We ran ωB97M-V with measured sublimation enthalpies on MoCl<sub>4</sub>(g) + 2 SiH<sub>4</sub>(g) → Mo(s) + 2 SiCl<sub>2</sub>(g) + 4 H<sub>2</sub>(g) (remark: this method missed its lab check) and found that its reaction enthalpy at 298 K is -0.88 eV. We ran CCSD(T) with measured sublimation enthalpies on the reaction RuCl2(CO)3(g) + CH3OH(g) → Ru(s) + HCHO(g) + 3 CO(g) + 2 HCl(g) and found that its reaction enthalpy at 298 K is 1.88 eV. When the reaction 1/2 [RhCl(CO)2]2(g) + 1/2 SiH4(g) → Rh(s) + 1/2 SiCl2(g) + 2 CO(g) + H2(g) is calculated with ωB97M-V with measured sublimation enthalpies (remark: this method missed its lab check), the reaction enthalpy at 298 K is 0.45 eV. When the reaction Ir(C2H4)2(acac)(g) + 3/2 HCHO(g) → Ir(s) + 7/2 C2H4(g) + 7/2 CO(g) + 2 H2(g) (acac: acetylacetonate) is calculated with ωB97M(2) with measured sublimation enthalpies (remark: the same calculation in ωB97M-V missed its lab check), the reaction enthalpy at 298 K is 2.80 eV. When the reaction NiCp2(g) + 4 SiH3Cl(g) → NiSi2(s) + 2 CpH(g) + 2 SiCl2(g) + 5 H2(g) is calculated with CCSD(T) with measured sublimation enthalpies and rev-vdW-DF2's formation energy of the solid, the reaction enthalpy at 298 K is 1.20 eV.